Simulation summary

According to HSE06, GaTaO4 (C2/m) has a net magnetization of 0.00 Bohr magnetons per atom. According to r2SCAN+rVV10, Bi23WTe24Se24 (P1) (remark: the magnetic order is undecided) has a net magnetization of 0.02 Bohr magnetons per atom.